* cubic RuAl (Pm-3m), freestanding 1.04-nm-thick (100)-oriented thin film, 7 atomic layers, both faces Al-terminated, with 5.6 H atoms/nm² adsorbed in an ordered layer on the top face: RPBE on rescaled r2SCAN geometries density of states at the Fermi level (per atom of the conductor) 0.690 states/(eV atom)
* Zn$_{0.67}$Mg$_{0.33}$O (wurtzite), Be content 8.33% of cation sites, stress-free, one quasi-random Zn28Mg16Be4O48 cell, lowest unconstrained path found for polarization reversal in 48 formula units: LDA (remark: not checked against measurements) switching barrier 52.4 meV per formula unit
* α-quartz SiO$_2$ (P3$_2$21), point defect Nb$_{Si}$, charge -1, spin 1, about C2 symmetry, nucleus: O with 2 Si at 1.61 to 1.63 Å, 3.4 Å from the atom with the most spin, mean of 2 alike: r2SCAN on HSE06 geometries quadrupole coupling eQVzz/h of ¹⁷O -5.23 MHz, net spin on the atom (in its Voronoi cell) 0.009 electrons
* amorphous In-Ga-Zn-O (In:Ga:Zn = 2:3:1), O atom (neighbours Ga at 1.88 Å (which has 5 O), Zn at 1.90 Å (4 O), In at 2.27 Å (5 O), Zn at 2.28 Å (5 O)), defect-free, quenched sample 1: r2SCAN ΔSCF (remark: not checked against measurements; a learned potential made the glass) core-level O 1s binding-energy shift (relative to its element's mean in the defect-free film) -0.10 eV
* Ir(111), with a quarter layer of O in fcc hollows (2×2), Cl atom (bonded to Ir of the surface) of reacted Cl2 (split into 2 × Cl (on Ir)), coverage 0.98 per nm²: r2SCAN ΔSCF on r2SCAN+rVV10 geometries (remark: other products may be lower) core-level Cl 2p3/2 binding energy (from the Fermi level, calibrated to one measured line) 196.81 eV
* Ru–Ba pair (neutral atoms, isolated), lowest electronic state found: scalar-relativistic r2SCAN highest occupied orbital energy (1.4 Å apart) -5.15 eV, highest occupied orbital energy (1.5 Å apart) -4.34 eV, highest occupied orbital energy (1.6 Å apart) -3.73 eV, highest occupied orbital energy (1.8 Å apart) -2.89 eV, highest occupied orbital energy (2 Å apart) -2.36 eV, highest occupied orbital energy (2.2 Å apart) -3.12 eV
* the aqueous conversion of [Zn(CH5N)(H2O)5]²⁺ (octahedral, singlet, ligand bound by 1 amine N) to [Zn(CH5N)(H2O)3]²⁺ (tetrahedral, singlet, ligand bound by 1 amine N), balanced by liquid water; ligand, in any protonation state: methylamine: LC-ωPBE-D3(BJ)/SMD//B3LYP-D4 with no outer waters (remark: not checked against measurements) standard Gibbs energy change at 25 °C 4.4 kJ/mol
* subsurface interstitial F under the Rh(111) surface, 1.8 F atoms/nm², most stable site 2.15 to 4.3 Å deep: r2SCAN+rVV10 on rescaled rev-vdW-DF2 geometries (remark: the same calculation in rev-vdW-DF2 missed its lab check on pure metals; the slab may have a lower magnetic state; metastable, as a structure with a displaced host atom lies lower) absorption energy (F taken from gaseous HF minus ½ H2, negative if exothermic) 5.12 eV, energy relative to F on the surface 5.26 eV
* monoclinic HfO2 (P21/c), interstitial Ir, charge +1, atom: Ir with 4 O at 2.05 to 2.06 Å and 2 Hf at 2.54 Å, part of the defect: r2SCAN ΔSCF (remark: such values missed their lab check, which had only other elements; the frozen core may make Ir's shifts too large) core-level Ir 4f binding-energy shift (relative to Ir on Hf's site at charge -1) -0.80 eV, initial-state part of the Ir 4f shift (relative to Ir on Hf's site at charge -1) -0.52 eV, final-state (screening) part of the Ir 4f shift (relative to Ir on Hf's site at charge -1) -0.28 eV
* the reaction MoCl4* + BH2* → MoCl3* + BH2Cl* on Mo(111): rev-vdW-DF2 (remark: this method puts whole depositions too far uphill) reaction energy (each species adsorbed separately) -0.98 eV
* gas-phase dissociation Hf(OMe)4(NCMe)⁺ → Hf(OMe)4⁺ + MeCN, NCMe: acetonitrile: ωB97M-V//ωB97X-D3(BJ) (remark: not checked against measurements) dissociation energy at 0 K 1.52 eV
* In$_2$O$_3$ in the amorphous state, O atom (bonded to 4 In; 2.95 Å from the defect) (the higher in shift of 2 such) at interstitial H (charge -1; as H on metal; nearest metals In at 1.8 Å, In at 1.9 Å, In at 2.8 Å, In at 2.9 Å and In at 3.5 Å): r2SCAN (remark: not checked against measurements; a learned potential made the glass; usually not the lowest form at this charge; without the cell's charged background, about 0.2 eV higher per unit of positive charge; with the core hole its sign may differ) initial-state O 1s binding-energy shift (relative to its element's mean in the defect-free film) 0.14 eV, initial-state O 1s binding-energy shift (relative to the same atom without the defect) -0.03 eV
* gas-phase reaction ZrI(NMe2)3 → Zr(NMe2)3 + I: ωB97M-V//PBE0-D3(BJ) (remark: not checked against measurements) bond dissociation enthalpy at 298 K 382.0 kJ/mol, Gibbs energy of reaction at 298 K and 1 bar 341 kJ/mol, Gibbs energy of reaction at 500 K and 1 bar 312 kJ/mol, Gibbs energy of reaction at 700 K and 1 bar 282 kJ/mol
* gas-phase dissociative electron attachment e⁻ + SeCl(OEt) → Se(OEt)⁻ + Cl: ωB97M-V//ωB97X-D3(BJ) (remark: not checked against measurements) thermochemical threshold energy at 0 K 0.83 eV
* gas-phase dissociative electron attachment e⁻ + MoMeF5 → MoMeF4 + F⁻: CCSD(T)//ωB97X-D3(BJ) (remark: not checked against measurements; some of this molecule's thresholds have a large triples correction) thermochemical threshold energy at 0 K -0.14 eV
* H$_3$P$_2$O$_7$⁻(aq), singlet, protonated at phosphoryl O ×3; ligand, in any protonation state: pyrophosphate: ωB97M-V/SMD//B3LYP-D4 with no outer waters intrinsic atomic orbital charge on the most negative donor atom -1.12 e, intrinsic atomic orbital charge on the most positive H 0.448 e
* gaseous HCOOMe, name: methyl formate: ωB97X-D3(BJ) Hirshfeld charge on the CH3 group 0.16 e, least positive Hirshfeld charge on one O atom -0.27 e, most positive Hirshfeld charge on one O atom -0.14 e, Hirshfeld charge on the CH group 0.26 e
* the gas-phase dissociative electron attachment e⁻ + LaMeCl2 → LaCl2 + CH3⁻: B2GP-PLYP-D3(BJ)//ωB97X-D3(BJ) (remark: not checked against measurements) thermochemical threshold energy at 0 K 2.70 eV
* Si$_{0.5}$Ge$_{0.5}$(100)-2×1 capped with one H per dimer atom, etch step (*Si)2(*SiH)GeH + HF(g) → (*Si)2GeHF + *SiH2 (HF breaking the Ge-Si dimer bond), at a site where one Ge atom starts bonded to H at 1.54, Si at 2.40, Si at 2.41, Si at 2.44 Å, 1.22 nm² cell: HSE06-D3(BJ)//r2SCAN+rVV10 (remark: r2SCAN+rVV10 missed its lab check on barriers; one random arrangement of the alloy) activation barrier (from the adsorbed state) 1.60 eV, transition-state energy (relative to the separated reactants) 1.47 eV, reverse barrier 1.75 eV, overall barrier (largest rise from any state to a later one) 1.60 eV
* non-crystalline Al$_2$O$_3$ with 7.2 surface OH groups per square nanometer, inhibitor layer of pyrrole (bound by pyrrole + OH* → C4H4N* + H2O), 1.11 nm² cell: rev-vdW-DF2//r2SCAN+rVV10 (remark: r2SCAN+rVV10 missed its lab check on layers' densities and losses; one patch of a glass that a learned potential made; sensitive to the site; the slab has a lower form; this layer may not form) saturation coverage (until sites run out or further molecules gain over 0.6 eV less than the first) 2.7 molecules per nm²
* Ga-Zn-O in the amorphous phase (Ga:Zn at. ratio 5:1), O atom (bonded to 3 Ga; 2.89 Å from the defect) at an O vacancy holding one H (charge -1; as H on metal; the missing O was bonded to 3 Ga; nearest metals Ga at 1.5 Å, Ga at 1.7 Å, Ga at 1.9 Å, Ga at 3.3 Å and Ga at 3.5 Å): r2SCAN (remark: such values missed their lab check; a learned potential made the glass; metals trap two of the electrons, and in HSE06 such forms are almost never as stable as charge +1) quadrupole coupling C_Q of ¹⁷O 4.83 MHz, field-gradient asymmetry η 0.47
* Si-I, (N$_{Si}$–Ge$_{Si}$) defect complex, charge 0, spin 1/2, about C3v symmetry, nucleus: Si with 4 Si at 2.35 to 2.36 Å, 7.8 Å from the atom with the most spin, mean of 3 alike: DD-PBE0 on HSE06 geometries (remark: sensitive to the k-mesh) net spin on the atom (in its Voronoi cell) 0.004 electrons
* amorphous In-Ga-Zn-O (In:Ga:Zn = 2:1:2), H atom (of a hydroxyl; nearest O at 1.008 and 1.57 Å; its O has Ga at 1.90 Å (which has 4 O), Zn at 2.06 Å (4 O), Zn at 2.24 Å (5 O)) at interstitial H (charge -1; as a hydroxyl; nearest metals Zn at 2.3 Å, Ga at 2.5 Å, Ga at 2.5 Å, Zn at 2.6 Å and Zn at 2.8 Å): HSE06 on r2SCAN geometries (remark: such values missed their lab check, which had only other elements; a learned potential made the glass; metals trap two of the electrons, and in HSE06 such forms are almost never as stable as charge +1) quadrupole coupling C_Q of ²H 0.174 MHz, field-gradient asymmetry η 0.10
* CH$_2$C(C)CH(ads) → CH$_2$C(C)C(ads) + H(ads) on the Ru(10-15) surface: optB88-vdW//rev-vdW-DF2 (remark: the same calculation in rev-vdW-DF2 missed its lab check) activation barrier from the adsorbed reactant 0.66 eV
* Li-Zr co-doped h-BN-like GaN (4.17% Li, 8.33% Zr of cation sites), constrained to be planar, stress-free, one quasi-random Ga42Zr4Li2N48 cell: HSE06 on r2SCAN+rVV10 geometries (remark: this method missed its lab check) calculated band gap (counting any defect levels) 2.5 eV
* clean Cu(111) surface versus an a-Ta$_2$O$_5$ surface with 4.7 OH groups per nm², initial uptake of HfCl4 after the inhibitor 3-hexyne (100 Pa; a layer with a one-molecule gap in each cell wherever it stays), precursor at 10 Pa: transition-state theory on optB88-vdW//r2SCAN+rVV10 (no better than guessing on published processes) (remark: r2SCAN+rVV10 missed its lab check on sticking probabilities; first steps on ideal surfaces, not a film's selectivity; one patch of a glass that a learned potential made; the limits are for a further step that takes 1 s or no time; the slab has a lower form; this approach missed its lab check on selectivity; uptake on Ta2O5 may be too high) lower limit of log10 of the uptake rate on Cu(111) over that on Ta2O5 (150 °C) -8.1, lower limit of log10 of the uptake rate on Cu(111) over that on Ta2O5 (250 °C) -9.6, lower limit of log10 of the uptake rate on Cu(111) over that on Ta2O5 (350 °C) -10.6, upper limit of log10 of the uptake rate on Cu(111) over that on Ta2O5 (150 °C) 0.0, upper limit of log10 of the uptake rate on Cu(111) over that on Ta2O5 (250 °C) 0.0, upper limit of log10 of the uptake rate on Cu(111) over that on Ta2O5 (350 °C) 0.0
* unsaturated bond on a Si atom bonded to three C atoms, close to the interface of Al$_2$O$_3$ on 4H-SiC(0001), 0.9 Å into the 4H-SiC from interface 1, the Si face, (0001), of 4H-SiC against Al2O3, total charge +1, reaction: among the atoms of Si-H + H in a bond of the channel, a step that breaks C-H, Si-H and Al-O and forms O-H: r2SCAN + transition-state theory with a kT/h prefactor (remark: one path at one site in one model; a more direct path may be much lower; not checked against measurements) log10 of the zero-point-corrected forward rate per second (at 125 °C) 5.8, log10 of the zero-point-corrected forward rate per second (at 400 °C) 8.9, log10 of the zero-point-corrected reverse rate per second (at 125 °C) -12.6, log10 of the zero-point-corrected reverse rate per second (at 400 °C) -1.9
* reaction of [AlF$_2$(H$_2$O)$_4$]⁺ with F⁻ in water to give dissolved [AlF$_3$(H$_2$O)$_3$] and H$_2$O: ωB97M-V/SMD//B3LYP-D4 with 12 explicit outer waters (remark: this method missed its lab check; the method's mean absolute error on like measurements is 1.8 log units) log10 of the binding constant at 25 °C 4.6, standard Gibbs energy of reaction at 25 °C -26.3 kJ/mol
* β-Si$_3$N$_4$(0001) with 6.0 OH/nm² and 6.0 NH/nm², reaction O-H* + Hf(NEtMe)4 → O-Hf(NEtMe)3* + HNEtMe (Hf(NEtMe)4 = tetrakis(ethylmethylamido)hafnium), 1.50 nm² cell: r2SCAN+rVV10 (remark: not checked against measurements; the slab has a lower form) reaction energy (from the separated reactants to the adsorbed products) -1.82 eV, reaction energy (from the separated reactants to the separated products) -1.63 eV, desorption energy of the gaseous product 0.19 eV
* Mo(110)/bcc-Ta(110) (coincidence interface, interfacial solute: Cu), one solute atom per 0.63 nm², matched at 9:8 surface cells, rotated by 19.5°, Ta strained by 1.1% and 1.1%: r2SCAN (remark: this method missed its lab check; an idealized interface, with no sites tried inside the Ta; an atom of the conductor has entered the other material) Rice-Wang change in the work of separation per solute atom (negative if embrittling) (solute on the Mo fracture surface) -1.00 eV, change in the work of separation per area (solute on the Mo fracture surface) -0.25 J/m²
* La–Hf pair (neutral atoms, isolated), lowest electronic state found, classical scattering by the repulsive part of the potential, La striking Hf at rest, by laboratory energy: scalar-relativistic r2SCAN (remark: not checked against measurements) nuclear stopping cross section (at 178 eV) 490 eV Å², nuclear stopping cross section (at 533 eV) 962 eV Å², nuclear stopping cross section (at 1778 eV) 1860 eV Å², nuclear stopping cross section (at 5335 eV) 3150 eV Å²
* InGaZnO$_4$ quenched into the amorphous state at 3 K ps⁻¹, O atom (bonded to 2 In, 1 Ga and 1 Zn; 2.76 Å from the defect) at interstitial H (charge +1; as a hydroxyl; nearest metals Zn at 2.3 Å, Ga at 2.4 Å, Zn at 2.4 Å, In at 2.6 Å and Zn at 2.7 Å): r2SCAN (remark: such values missed their lab check; a learned potential made the glass; the sign means little, as η is near 1) quadrupole coupling C_Q of ¹⁷O 1.88 MHz, field-gradient asymmetry η 0.93